Calculated properties

Q: What does r2SCAN+D3(BJ) give for SnZnO2 [P4mm]?
A: The formation energy from the elements is -1.3 eV atom⁻¹.

Q: What does PET-OMat-S (machine-learned potential) give for MoNbN₂ [#187] (+1.6% uniaxial strain along [0001], other dimensions held)?
A: The ΔE vs. the undeformed cell is 4.231 meV atom⁻¹ and the uniaxial tensile stress (negative in compression) is 7.921 GPa.

Q: What does PBEsol give for W₃Mo₂ [#12] (-2% biaxial strain in the (010) plane)?
A: The electronic DOS in a window of about ±0.2 eV centered on the Fermi energy is 0.527 states/eV per atom.

Q: What does PBEsol give for WNb2VO8 [Pm] (remark: doubtful)?
A: The net spin moment is 0.1 μ_B/atom.

Task: estimate the rVV10 result for W2Mo2Se7Te [Cm] (+1.5% biaxial strain in the (100) plane, other dimensions held).
Answer: ΔE vs. the undeformed cell 5.783 meV atom⁻¹ and average of the two in-plane principal stresses (tension taken as positive) 2.736 GPa

Task: estimate the LDA result for KRbCu₂O₃ [#166].
Answer: theoretical bandgap energy 0.0 eV

Task: estimate the rev-vdW-DF2 result for Mo₃Nb₃CN₅ [#99].
Answer: volume 11 Å³/atom

Task: estimate the PBE+D3(BJ) result for InGa2As3 [I-4m2] (+1.2% biaxial strain in the (001) plane) (remark: without LO-TO splitting).
Answer: top zone-centre optical mode 247 cm⁻¹

Task: estimate the EAM (force field) result for NiAg [#123].
Answer: bulk modulus B0 127 GPa

Q: What does HSE06@PBE give for Mo₂SSe₂Te [#11] (+1.2% biaxial strain in the (001) plane)?
A: The theoretical minimum vertical band gap is 1.750 eV.

Task: estimate the RPBE result for TlYS₂ [#166] (on the lattice of TlBiS2).
Answer: reciprocal of the direction-averaged inverse hole effective mass 0.408 m₀

Q: What does PBE give for YbZnS₂ [#166] (at 6 GPa)?
A: The relative volume change is -6.791 %.